DFT results

FeWO4Cl in Pmmn, spins up-up-down-down / rev-vdW-DF2 / largest local spin magnetic moment μ_spin 3.886 Bohr magnetons / energy difference E − E(ferromagnetic start) -16.91 meV per Fe atom
CoV4Se8 in C2/m, cell parameters taken from Ti4CoSe8 / HISS / largest local spin magnetic moment μ_spin 1.859 Bohr magnetons
Pd4MnSc5 in P4/mmm, ferromagnetic (110) planes stacked antiferromagnetically / MS0 (remark: doubtful) / largest local spin magnetic moment μ_spin 1.684 Bohr magnetons
A15 GaV3, ferromagnetic (111) planes stacked antiferromagnetically / r2SCAN meta-GGA (remark: doubtful) / largest local spin magnetic moment μ_spin 1.079 Bohr magnetons
KSmO2 in R-3m, +1.5% uniaxial strain along [11-20] / r2SCAN meta-GGA / largest local spin magnetic moment μ_spin 4.870 Bohr magnetons
RuMnBr6 in C2/m, (010) in-plane biaxial strain of -2.4% / HSEsol / largest local spin magnetic moment μ_spin 4.494 Bohr magnetons
CoUBa2O6 in Fm-3m / PBEsol+U / largest local spin magnetic moment μ_spin 2.421 Bohr magnetons
Nb2NiO6 in Cmmm / N12 (remark: not the ground state) / largest local spin magnetic moment μ_spin 1.490 Bohr magnetons
ZnCr in P4/nmm, ↑↑ spin arrangement / r2SCAN meta-GGA / largest local spin magnetic moment μ_spin 0.000 Bohr magnetons
CoOF in P41212, spins up-up-down-down / DFT-LDA / largest local spin magnetic moment μ_spin 0.931 Bohr magnetons / density of states N(E) averaged over approximately EF ± 0.4 eV 0.803 states/eV per atom
Zn3Ce5 in P63/mcm, cell parameters taken from La5Zn3 / PBEsol+SOC / largest local spin magnetic moment μ_spin 0.878 Bohr magnetons / largest orbital moment magnitude on any atom 0.741 Bohr magnetons
MnBeO2 in I-42d / HSE06 hybrid DFT (remark: not the ground state) / largest local spin magnetic moment μ_spin 4.520 Bohr magnetons
Cu3Fe4YO12 in Im-3, spin arrangement: tetrahedral / DFT-LDA / largest local spin magnetic moment μ_spin 1.357 Bohr magnetons / energy difference E − E(ferromagnetic start) 36.16 meV per Fe atom
TiMo2Hf2O10 in R3m / r2SCAN meta-GGA (remark: doubtful: two programs disagree under PBEsol) / largest local spin magnetic moment μ_spin 1.790 Bohr magnetons
Mo2InGaO8 in Imm2, +3% shear strain between [001] and [010] / HSE06 hybrid DFT / largest local spin magnetic moment μ_spin 1.061 Bohr magnetons
cubic perovskite TlNiF3 in Pm-3m, +2% biaxial strain in the (110) plane / MS1 / largest local spin magnetic moment μ_spin 1.745 Bohr magnetons